tetragonal Fe₃CoAl₄ (P4/mmm); DFT-r2SCAN; highest magnetic moment on any atom 2.19 μ_B; spontaneous magnetization 0.00 T; absolute spin polarisation at the Fermi level 0.00 %; energetic preference for ferromagnetism over the lowest-lying alternative ordering -47 meV per magnetic atom
monoclinic AlSI (P2₁/m), (001) face; DFT-r2SCAN; surface energy σ 0.0 J m-2
anticotunnite Cs₂Se; DFT-r2SCAN; shear modulus G 5 GPa; elastic modulus (E) 14 GPa
orthorhombic HfRhZn (Cmcm); DFT-r2SCAN; shear modulus G 68 GPa; elastic modulus (E) 180 GPa
trigonal K₃NaFe₂O₈ (P3̄m1); r2SCAN+U; bulk elastic modulus 35 GPa
rhombohedral MgZnTeSe (R3m); r2SCAN+rVV10; bulk elastic modulus 51 GPa
Ba3Ti2O7 (I4/mmm); DFT-HSE06; theoretical bandgap energy 3.4 eV
Cd2Ge2Sb3N (C2); DFT-r2SCAN; shear modulus G 20.3 GPa; elastic modulus (E) 55 GPa